Calculated properties

crystal & case & method & remark & result \\
\hline
In-Ga-Zn oxide (amorphous, 2:1:3 metal atomic ratio) & O atom (bonded to 4 Zn; 3.69 Å from the defect) at interstitial H (charge +1; as a hydroxyl; nearest metals Zn at 2.3 Å, Zn at 2.5 Å, Zn at 2.5 Å, Zn at 2.6 Å and Ga at 2.8 Å) & r2SCAN & such values missed their lab check; a learned potential made the glass & nuclear quadrupole coupling constant C_Q of ¹⁷O -1.53 MHz; quadrupole asymmetry parameter η 0.70 \\
amorphous gallium-zinc oxide (2:1 Ga:Zn) & O atom (bonded to 3 Ga; 3.15 Å from the defect) at interstitial H (charge -1; as H on metal; nearest metals Ga at 1.5 Å, Zn at 2.2 Å, Ga at 2.7 Å, Ga at 3.2 Å and Zn at 3.7 Å) & LAK on r2SCAN geometries & such values missed their lab check; a learned potential made the glass; usually not the lowest form at this charge & nuclear quadrupole coupling constant C_Q of ¹⁷O 5.57 MHz \\
amorphous indium-zinc oxide (5:1 In:Zn) & O atom (bonded to 4 In at 2.07 to 2.23 Å), pristine, quenched model 3 & LAK on r2SCAN geometries & such values missed their lab check; a learned potential made the glass; the sign means little, as η is near 1 & nuclear quadrupole coupling constant C_Q of ¹⁷O -1.42 MHz \\
amorphous indium-gallium oxide (1:1 In:Ga) & O atom (bonded to 1 In and 2 Ga; 3.07 Å from the defect) at an O vacancy (charge +2; the missing O was bonded to 2 In and 1 Ga; nearest metals In at 1.9 Å, In at 2.3 Å, Ga at 2.6 Å, Ga at 3.1 Å and In at 3.2 Å) & HSE06 on r2SCAN geometries & such values missed their lab check; a learned potential made the glass & nuclear quadrupole coupling constant C_Q of ¹⁷O 5.98 MHz \\
amorphous indium-gallium oxide (2:1 In:Ga) & O atom (bonded to 1 In and 2 Ga; 3.16 Å from the defect) at interstitial H (charge +1; as a hydroxyl; nearest metals In at 2.3 Å, In at 2.6 Å, In at 2.7 Å, In at 2.7 Å and Ga at 3.0 Å) & LAK on r2SCAN geometries & such values missed their lab check; a learned potential made the glass & nuclear quadrupole coupling constant C_Q of ¹⁷O -3.73 MHz \\
In-Ga-Zn oxide (amorphous, 5:1:6 metal atomic ratio) & O atom (bonded to 1 In and 3 Zn; 2.53 Å from the defect) at an O vacancy (charge +2; the missing O was bonded to 2 In and 2 Zn; nearest metals Zn at 2.1 Å, In at 2.2 Å, In at 2.3 Å, Zn at 2.4 Å and Zn at 3.2 Å) & r2SCAN & such values missed their lab check; a learned potential made the glass & nuclear quadrupole coupling constant C_Q of ¹⁷O 2.07 MHz; quadrupole asymmetry parameter η 0.66 \\
amorphous gallium-zinc oxide (1:1 Ga:Zn) & O atom (bonded to 1 Ga and 3 Zn at 1.88 to 2.10 Å), pristine, quenched model 4 & r2SCAN with semicore states & such values missed their lab check; a learned potential made the glass & nuclear quadrupole coupling constant C_Q of ¹⁷O 1.99 MHz \\
In-Ga-Zn oxide (amorphous, 2:3:1 metal atomic ratio) & O atom (bonded to 2 In and 1 Ga; 3.55 Å from the defect) at interstitial H (charge -1; as H on metal; nearest metals Ga at 1.6 Å, In at 2.0 Å, Zn at 3.0 Å, Ga at 3.1 Å and In at 3.5 Å) & HSE06 on r2SCAN geometries & such values missed their lab check; a learned potential made the glass; usually not the lowest form at this charge; includes a lasting rearrangement of the glass & nuclear quadrupole coupling constant C_Q of ¹⁷O 5.45 MHz \\
In-Ga-Zn oxide (amorphous, 1:1:2 metal atomic ratio) & O atom (bonded to 1 Ga and 2 Zn; 2.82 Å from the defect) at an O vacancy holding one H (charge -1; as H on metal; the missing O was bonded to 1 Ga and 2 Zn; nearest metals Zn at 1.6 Å, Ga at 1.7 Å, Zn at 2.1 Å, Zn at 3.2 Å and Ga at 3.3 Å) & HSE06 on r2SCAN geometries & such values missed their lab check; a learned potential made the glass; it may ionize in a larger cell; metals trap two of the electrons, and in HSE06 such forms are almost never as stable as charge +1 & nuclear quadrupole coupling constant C_Q of ¹⁷O -2.67 MHz \\
amorphous In-Zn oxide (In:Zn = 2:1) & O atom (of a hydroxyl; neighbours In at 2.13 Å (which has 5 O), Zn at 2.25 Å (4 O), In at 2.28 Å (6 O); H at 1.018 Å; 1.02 Å from the defect) at interstitial H (charge +1; as a hydroxyl; nearest metals In at 2.5 Å, In at 2.6 Å, Zn at 2.7 Å, In at 2.8 Å and Zn at 2.9 Å) & HSE06 on r2SCAN geometries & such values missed their lab check; a learned potential made the glass; the sign means little, as η is near 1 & nuclear quadrupole coupling constant C_Q of ¹⁷O 3.65 MHz; quadrupole asymmetry parameter η 0.72 \\
amorphous In-Zn oxide (In:Zn = 1:2) & O atom (bonded to 2 In and 2 Zn; 2.88 Å from the defect) at an O vacancy with one H 4.2 Å away (charge -1; as H on metal; the missing O was bonded to 2 In and 2 Zn; the metals nearest to the vacant site are In at 1.6 Å, Zn at 2.0 Å, Zn at 2.5 Å, In at 3.1 Å and Zn at 3.3 Å) & r2SCAN & such values missed their lab check; a learned potential made the glass; it may ionize in a larger cell; metals trap two of the electrons, and in HSE06 such forms are almost never as stable as charge +1 & nuclear quadrupole coupling constant C_Q of ¹⁷O 2.81 MHz; quadrupole asymmetry parameter η 0.58 \\
amorphous In-Ga oxide (In:Ga = 1:5) & O atom (bonded to 3 Ga; 1.77 Å from the defect) at interstitial H (charge -1; as a hydroxyl; nearest metals Ga at 2.4 Å, Ga at 2.5 Å, In at 2.6 Å, Ga at 3.0 Å and Ga at 3.1 Å) & r2SCAN & such values missed their lab check; a learned potential made the glass; metals trap two of the electrons, and in HSE06 such forms are almost never as stable as charge +1 & nuclear quadrupole coupling constant C_Q of ¹⁷O 4.30 MHz; quadrupole asymmetry parameter η 0.60 \\
amorphous gallium-zinc oxide (1:5 Ga:Zn) & O atom (bonded to 3 Zn; to 4 Zn without the defect; 3.21 Å from the defect) at an O vacancy (charge +2; the missing O was bonded to 2 Ga and 1 Zn; nearest metals Zn at 2.3 Å, Ga at 2.9 Å, Ga at 2.9 Å, Zn at 3.0 Å and Zn at 3.2 Å) & HSE06 on r2SCAN geometries & such values missed their lab check; a learned potential made the glass; includes a lasting rearrangement of the glass & nuclear quadrupole coupling constant C_Q of ¹⁷O 4.18 MHz \\
amorphous indium-zinc oxide (1:1 In:Zn) & O atom (bonded to 3 In and 1 Zn at 2.05 to 2.31 Å), pristine, quenched model 7 & LAK on r2SCAN geometries & such values missed their lab check; a learned potential made the glass & nuclear quadrupole coupling constant C_Q of ¹⁷O -1.76 MHz \\
non-crystalline InGaZnO4 formed by cooling at 3 kelvin per picosecond & O atom (bonded to 1 In, 1 Ga and 2 Zn; 2.50 Å from the defect) at an O vacancy with one H 2.4 Å away (charge -1; as H on metal; the missing O was bonded to 2 Ga and 1 Zn; the metals nearest to the vacant site are Zn at 1.4 Å, Ga at 1.4 Å, Ga at 2.0 Å, Zn at 3.4 Å and Zn at 3.7 Å) & LAK on r2SCAN geometries & such values missed their lab check; a learned potential made the glass; it may ionize in a larger cell; metals trap two of the electrons, and in HSE06 such forms are almost never as stable as charge +1 & nuclear quadrupole coupling constant C_Q of ¹⁷O 1.82 MHz \\
In-Ga-Zn oxide (amorphous, 1:2:1 metal atomic ratio) & O atom (bonded to 2 In, 1 Ga and 1 Zn at 1.86 to 2.35 Å), pristine, quenched model 6 & r2SCAN with semicore states & such values missed their lab check; a learned potential made the glass & nuclear quadrupole coupling constant C_Q of ¹⁷O -3.49 MHz \\